Calculated properties

| compound | symmetry | method | density of states within about 0.2 eV of the Fermi energy [states/eV per atom] |
|---|---|---|---|
| Hf3Pd2Sn3 | P-62m | HSE03 | 0.419 |